Calculated properties

Compound & Space group & System & Functional & Volume [Å³/atom] \\
\hline
PdNiGe2 & P21/m & -0.5% biaxial strain in the (001) plane & PET-MAD-S 1.6 (machine-learned potential) & 14.7 \\
NbTaN2 & P-6m2 & -1.2% isotropic strain within the (0001) plane & DFT-PBEsol & 10.4 \\